{"formula": "vacuum-separated Hf0.5Zr0.5O2 (112) slab containing 10 cation planes and constructed from the tetragonal structure (space group P42/nmc)", "case": "Miller indices referred to a 3.6 × 3.6 × 5.2 Å cell, alternating Hf and Zr planes, clean surface", "xc": "r²SCAN+rVV10", "remark": "not checked against measurements; it may have no barrier to the lower form; only metastable", "layer-averaged cation Bader charge (cation layer 1 from the surface, mean of top and bottom) [e]": 2.60, "layer-averaged cation Bader charge (cation layer 2 from the surface, mean of top and bottom) [e]": 2.64, "layer-averaged cation Bader charge (cation layer 3 from the surface, mean of top and bottom) [e]": 2.68, "layer-averaged cation Bader charge (cation layer 4 from the surface, mean of top and bottom) [e]": 2.68, "layer-averaged cation Bader charge (cation layer 5 from the surface, mean of top and bottom) [e]": 2.68}
{"formula": "vacuum-separated HfO2 (112) slab containing 8 cation planes and constructed from the tetragonal structure (space group P42/nmc)", "case": "3 adsorbed HF per face per 36 Å² surface unit cell, indices based on a 3.6 × 3.6 × 5.2 Å unit cell", "xc": "r²SCAN+rVV10", "remark": "not checked against measurements; it may have no barrier to the lower form; only metastable", "layer-averaged cation Bader charge (cation layer 1 from the surface, mean of top and bottom) [e]": 2.72, "layer-averaged cation Bader charge (cation layer 2 from the surface, mean of top and bottom) [e]": 2.66, "layer-averaged cation Bader charge (cation layer 3 from the surface, mean of top and bottom) [e]": 2.67, "layer-averaged cation Bader charge (cation layer 4 from the surface, mean of top and bottom) [e]": 2.67}